Nb3Ir2Pd [P4/mmm] by DFT (r2SCAN) → elastic stiffness constant C11 425 GPa, elastic stiffness constant C12 132 GPa, elastic stiffness constant C13 166 GPa, elastic stiffness constant C33 416 GPa, elastic stiffness constant C44 123 GPa, elastic stiffness constant C66 39.1 GPa
CaPd3P2 [C2/m] by DFT (r2SCAN) → volume 17 Å³ per atom
Ca2ZnSn [P21/m, monoclinic] by DFT (r2SCAN) → volume 28 Å³ per atom
Yb2Te4SO14 [P-1, triclinic] by DFT (r2SCAN) → Vzz(S) -1.34 ×10²¹ V/m², sulfur electric field gradient (EFG) asymmetry parameter 0.46, absolute value of the nuclear quadrupole coupling constant of sulfur 2.25 MHz, position of the highest-frequency peak in the sulfur NQR spectrum 1.16 MHz
Ni3C [P6322] by DFT (r2SCAN) → mean Bader charge on nickel atoms 0.31 e, mean Bader charge on carbon atoms -0.92 e
C8H12O4 [P-1, triclinic] by r2SCAN+rVV10 shifted to the HSE06 gap → photon energy at which the direct absorption coefficient reaches 1 μm⁻¹ 6.22 eV, theoretical absorption onset relative to the band gap 0.06 eV, photon energy at which the direct absorption coefficient reaches 10 μm⁻¹ 7.61 eV, α_dir(589 nm) 0.00 per μm, photovoltaic efficiency limit of a 0.5 μm film from direct optical transitions 0.0 %
NiPtNbO6 [P42nm] by r2SCAN+U → 2p-projected electron count per O site in the occupied bands 4.9, band center ε_2p − EF of occupied O states -3.43 eV
Zr3NiRhAuZn3 [P-6, hexagonal] by DFT (r2SCAN) → ρλ product along the least favorable axis 29.1 ×10⁻¹⁶ Ω m²